| formula | space group | case | functional | remark | calculated band gap [eV] | experiment |
|---|---|---|---|---|---|---|
| GaAl4AsSb4 | Imm2 | (100) surface, 8.6 Å film | r²SCAN | - | 1.12 | - |
| Zr₂TaTiO₈ | C222 | - | HSE06 | doubtful: the run may have ended in a false, metastable or unconverged electronic or spin state | 1.46 | - |
| (001) La₄YSe₅ surface | I4/m | 11.9-Å-thick slab | HSE06 | - | 0.00 | - |
| (100) zinc orthosilicate surface | I-42m | 11.8-Å-thick slab | SCAN | - | 2.81 | bulk Zn2SiO4 (willemite, R-3): band gap = 5.4 eV |
| ZrMnZn4 | F-43m | - | HSEsol | - | 0.00 | - |
| (110) Ru₂RhPt surface | P4mm | 7.6-Å-thick slab | r2SCAN+rVV10 | - | 0.00 | - |
| (001) CoGa₂Al₆ surface | Immm | 12.4-Å-thick slab | HSE06 | - | 0.00 | - |
| (100) V₅Al₃ surface | I4/mmm | 7.3-Å-thick slab | HISS | - | 0.00 | - |
| (110) AuSn surface | Pnma | 9.9-Å-thick slab | r²SCAN | - | 0.00 | bulk AuSn (B8_1, P63/mmc): band gap = 0 eV (a metal, no gap) |
| HfTaW₂Si₂ | Fmm2 | - | GGA-PBEsol | - | 0.00 | - |
| NbMoS₃Se | Cm | 2D slab, number of layers: 1 | TM | doubtful: the gap is so narrow that the bands may be crossed or inverted | 0.08 | - |
| (100) LaBiO₂Te surface | I4mm | 8.1-Å-thick slab | WC | - | 1.42 | - |
| Ba3Pd3Cu | - | (001) film, about 15 Å thick (on the ordered crystal's own axes), with Rh for the outermost Pd | HSE06 | - | 0.00 | - |
| W2Mo3S6Se4 | Cm | - | HSE06+D3(BJ) | - | 1.46 | - |
| CdSn4Te5 | I4/mmm | (001) surface, 15.5 Å film | HSE06 | - | 0.00 | - |
| TiSnS4 | Imma | (110) surface, 10.0 Å film | HSE06 | - | 1.73 | - |
| (100) Sr₂ZnPAs surface | Cmc2₁ | 6.3-Å-thick slab | GAM | doubtful: the gap is so narrow that the bands may be crossed or inverted | 0.12 | - |
| antiferroelectric potassium cyanide | - | - | N12-SX | - | 7.03 | - |
| RbClF | I4/mmm | - | HSE06 | - | 4.87 | - |
| (010) FeCoSi surface | Pnma | 7.4-Å-thick slab | r²SCAN | - | 0.00 | - |
| LiBa₃SrBi₃O₁₂ | R-3m | - | HSE06 | - | 2.09 | - |
| Cu2ZnSiS3Se | Cm | (010) surface, 3.7 Å film | HSE06 | - | 3.15 | - |
| CuSn₄ | Ccce | - | HSE06 | - | 0.00 | - |
| WCo | P63/mmc | (10-10) surface, 8.3 Å film | HSE06 | - | 0.00 | - |